Simulation summary

With PBEsol, we obtain for scandium indium aluminum nitride (ScIn2AlN4) (Amm2, no. 38) a Voigt–Reuss–Hill shear modulus of 57.87 GPa, a VRH-averaged elastic modulus E of 153.8 GPa, a ν_VRH of 0.329, a longitudinal acoustic velocity (polycrystalline average) of 6.499 km/s and a transverse wave speed cT in a polycrystalline solid of 3.279 km/s.
Calculations on strontium platinum germanide (SrPtGe3) (Fmm2, no. 42) with HSE06 yield an atomic volume of 20.5 Å³ per atom.